Formula	Space group	System	Functional	E_vac − E_CBM [eV]	expt.
MgZnSe₂	P3m1	(11-20) surface, d_slab = 6.2 Å	DFT (PBE)	3.51	-
chalcopyrite CuAlTe₂	-	(110) surface, d_slab = 10.8 Å	DFT (PBE)	4.07	-
ZnWO4	P2/c	(001) surface, 10.0 Å film	LAK	4.50	-
Sr2PH	P3m1	(11-20) surface, 8.8 Å film	DFT (PBEsol)	1.96	-
SnGeSeTe	R3m	(11-20) surface, d_slab = 4.2 Å	DFT (PBE)	3.84	-
rock-salt MgS	Fm-3m	(001) surface, 15.5 Å film	DFT (PBE)	2.70	-
InS	P6₃/mmc	atomically thin sheet, number of layers: 3	PBE+D3	4.60	-
4H-SnS₂	-	atomically thin sheet, number of layers: 3	PBE+D3	5.26	SnS2 (P-3m1): electron affinity = 4.24 eV
Ge	-	(001) surface, 13.0 Å slab, dangling bonds saturated with H	DFT (r2SCAN)	3.82	-
ScIn3Te4	-	(100) film, about 8 Å thick, with S for the outermost Te	DFT-LDA	5.02	-
CdCl₂	R-3m	atomically thin sheet, 1 monolayer	DFT (r2SCAN)	3.80	-
GaInO₃	R-3	(0001) surface, d_slab = 9.4 Å	DFT (PBEsol)	4.55	-